Simulation summary

r2SCAN+rVV10 predicts that a surface Ni atom (bonded to 8 Ni; level with the surface's top heavy atom; one of 16 alike) of bare Ni(100) surface has a smallest bonded Ni–Ni distance of 2.41 angstrom and a maximum Ni–Ni bond length of 2.45 angstrom.